* C10H8BrNO2S (space group P-1): HISS electron band mass 1.76 mₑ
* SbAl3N4 (space group Cm): DFT (PBEsol) electron band mass 0.56 mₑ
* ZnO (space group P3m1): DFT (r2SCAN) electron band mass 0.18 mₑ [measured: ZnO (wurtzite, P63mc): electron mass 0.28 m_e (isotropic)]
* calcium zirconium selenide (space group Pnma), fixed SrZrSe3 cell: GLLB-SC electron band mass 0.64 mₑ
* Pb3SrTa2O9 (space group P-3m1): DFT (PBEsol) electron band mass 0.51 mₑ
* TiWO5 (space group Pmc21), +1.5% uniaxial strain along [100]: vdW-DF2 electron band mass 1.01 mₑ
* LiCdBr3 (space group C2/m): optB88-vdW electron band mass 0.37 mₑ
* Tl2GeClBr3 (space group Immm): GAM electron band mass 0.23 mₑ
* Be2Pb5S5Se2 (space group Cm): SCAN electron band mass 0.57 mₑ
* Ba3In2O6 (space group I4/mmm), uniaxial strain ε = +0.75% along [100]: DFT (PBEsol) electron band mass 0.31 mₑ
* SnZrO3 (space group P4mm), +0.5% uniaxial strain along [110]: DFT (PBEsol) electron band mass 0.33 mₑ
* ZnSiSbP (space group I212121): vdW-DF3-opt2 electron band mass 0.11 mₑ